Calculated properties

| Compound | Space group | System | Theory | Remark | Result | lab value |
|---|---|---|---|---|---|---|
| AgCd2InS4 | Cm | - | strained cells' levels (r2SCAN, without spin-orbit coupling) | - | valence-band deformation potential 2.0 eV | - |
| Mn3Ni5 | Cmmm | - | r2SCAN+DMFT at 600 K with a fixed double counting, paramagnetic, with an assumed rate for phonons | - | ρ_DMFT(600 K) 111 μΩ cm; thermopower at 600 K from DMFT 20.2 uV/K | - |
| Nb5W3 | P4/mmm | - | r2SCAN | - | bulk modulus B0 219 GPa | - |
| V4O7 | P-1 | double counting: fixed, bands: r2scan, kelvin: 600, wavelength: 633 | r2SCAN+DMFT at 600 K with no U on the anions and a fixed double counting | as a metal, which may be false | PM-phase bandgap Eg in the DMFT calculation of optical spectra 0.0 eV; reflectance at a wavelength of 633 nm from dynamical mean-field theory 14 %; α(633 nm) from DMFT 14.4 per μm; DMFT optical spectral weight below 0.5 eV relative to band theory 44 %; DMFT solar absorptance of a flat metal surface 69 %; DMFT-calculated visible light transmission (VLT) through a 10 nm metal layer 77 % | V4O7 (P-1): band gap 0.15 eV |
| Na2Ba3Pd | Cmmm | - | anisotropic Eliashberg theory in r2SCAN | - | anisotropic Migdal–Eliashberg critical temperature Tc (r²SCAN, SOC-corrected where applicable) 0.0 K | - |
| TiSb12O20 | I23 | - | r2SCANh | without LO-TO splitting | highest-frequency Γ mode without LO–TO splitting 733 1/cm | - |
| potassium tetracyanothallate(III) (KTl(CN)4) | I4_1/a | - | HSE06 | - | computed electronic band gap 7.08 eV | - |
| Cu2MgGeTe4 | I-42m | - | HSE06 | - | computed electronic band gap 0.88 eV | - |
| SrTi5O11 | Pnma | - | r2SCAN, harmonic | - | upper limit of the r2SCAN phonon spectrum 919 1/cm; lowest r2SCAN frequency of phonon modes that double the primitive cell (negative if imaginary) 39.6 1/cm; ratio of the frequencies just above and just below the lowest phonon gap in r2SCAN (1 for a gapless spectrum) 1 | - |
| Sc4SbTe3 | P6_3/mmc | - | r2SCAN+rVV10 | - | magnetic moment 0.00 μB per atom | - |
| RbAuS2 | P4/mbm | - | G₀W₀@r2SCAN, before the exciton | - | computed G₀W₀ quasiparticle gap (excitonic effects neglected) 2.50 eV | - |
| Cs2CdSnTe4 | I-42m | - | Slack's formula on r2SCAN's elastic constants | - | Slack-model lattice thermal conductivity κL at 300 K 0.9 W/(m·K) | - |
| CaMgPt | Pnma | - | Ziman's formula (on r2SCAN's electron-phonon coupling, with PBEsol's spin-orbit correction) | - | d ln ρe-ph/dT at T = 300 K (r2SCAN, SOC-corrected where applicable) 0.360 % per K | - |
| Zn2GeS4 | I-42m | - | a photodiode's simulation (drift-diffusion, with HSE06's gap and AMSET on r2SCAN's bands) | for evenly absorbed light, since the calculation absorbs none | bandwidth (BW) as a photodiode 9.05 GHz; saturation photocurrent density 3149.8 A/cm² | - |
| zinc-blende ZnO | - | - | HSE06 | - | computed electronic band gap 2.41 eV | band gap 3.27 eV (zinc blende) |
| InGa3As4 | P-43m | - | r2SCAN+rVV10 | - | mass per unit volume 5.43 g/cm³; energy above the convex hull of competing phases 20 meV/atom; E_coh per atom 3.40 eV/atom | - |
| Mg2ZrO4 | C2/m | - | r2SCAN, at 300 K with vibrations | - | vibrationally corrected r²SCAN volume at 300 K 13.05 Å3/atom | - |
| HfSnSi4O12 | C2/c | - | r2SCAN | - | high-frequency dielectric constant 2.88; lowest optical phonon frequency at Γ 25 1/cm; highest optical phonon frequency for q → 0 including the nonanalytic term 1239 1/cm | - |
| CaIrIn4 | Pmma | - | r2SCAN | - | mass per unit volume 8.26 g/cm³; energy above the convex hull of competing phases -17 meV/atom; E_coh per atom 3.60 eV/atom; total DOS at the Fermi energy 0.21 per eV per atom | - |
| Sc3TlO | Pm-3m | - | r2SCAN+rVV10 | - | ΔEf -1.58 eV/atom | - |
| CaIn | I4/mmm | - | r2SCAN with the coupling to phonons | - | Sommerfeld constant from r2SCAN with any spin-orbit coupling correction included 2.49 mJ/(mol K²) | - |
| Sc5Pt3 | P6_3/mcm | - | r2SCAN | - | volume per atom 19.4 Å3/atom | - |
| CdInCrS4 | Imma | - | r2SCAN, with PBEsol+U's ε∞ | - | highest optical phonon frequency for q → 0 including the nonanalytic term 372 1/cm; highest principal index of refraction 2.91 | - |
| FeSbS | P2_1/c | (010) facet, spin polarisation off | r2SCAN | - | E_vac − E_VBM 4.80 eV | - |
| Li2MgZrO4 | I-4m2 | - | G₀W₀@r2SCAN, with spin-orbit coupling where it matters, averaged at 300 K, over all directions | - | direction-averaged hole mass from G0W0 1.51 m₀ | - |
| barium bismuth niobate (BaBi2Nb2O9) | Cmc2_1 | - | HSEsol, of the electrons alone, at long wavelengths | - | birefringence 0.014; refractive index 2.261 | - |
| Tl3PrS3 | P21/m | - | HSE06 | - | mass per unit volume 6.20 g/cm³; energy above the convex hull of competing phases -14 meV/atom | - |
| Cs2Mg2Te3 | C2/m | - | ensemble Monte Carlo (on r2SCAN's valleys corrected by HSE06) | - | electron drift velocity reduction from E_peak to 2E_peak 15 %; electron vd,max 0.85 10⁷ cm/s; field E at which electron vd reaches 90% of v_max 82 kV/cm; μe along the field (Monte Carlo) 110 cm²/(V s); ensemble-averaged electron energy at a field strength of 100 kV/cm 0.216 eV; average electron velocity over the first 50 nm at 100 kV/cm 0.95 10⁷ cm/s | - |
| Sc5O7 | C2/m | - | r2SCAN | - | intraband plasma energy at the r2SCAN level 2.48 eV; ρ(300 K) for 8 nm × 8 nm wire from r2SCAN 42.7 μΩ cm; phonon-limited electrical resistivity at 77 K from the Ziman formula 2.86 μΩ cm; electron transport lifetime τtr at 300 K (Drude model, r2SCAN) 14.2 fs; phonon-limited temperature coefficient of resistivity α (r2SCAN, 300 K) 0.480 % per K; ρ_max/ρ_min over crystal directions in r2SCAN 6.27 | - |
| MnFe6Ga6 | Immm | - | PBEsol | - | magnetic moment 1.13 μB per atom | - |
| YAl3Ge3 | R-3 | (11-23) facet | r2SCAN | - | specific surface energy 0.71 J m⁻² | - |
| TcNi2 | Immm | (012) surface, no spin | r2SCAN | - | vacuum work function 5.14 eV | - |